DFT results

Within r2SCAN ΔSCF on r2SCAN+rVV10 geometries, an O atom (in C2H6GaO3; bonded to 2 O; accepting an H bond from O) of the adsorbed product of the step O-GaMe2* + O3 → O-GaMe(OOOMe)* (earlier: GaMe3 binds at O-H and loses Me as CH4) on hydroxyl-covered β-Ga<sub>2</sub>O<sub>3</sub>(010) slab with 5.8 terminal and 5.8 bridging OH per nm² of surface (surface concentration Γ = 0.73 nm⁻²) (remark: not checked against measurements; the product may have lower forms) is found to have an initial-state part of the O 1s shift (relative to O bonded to 2 O in gaseous O3) of -4.74 eV.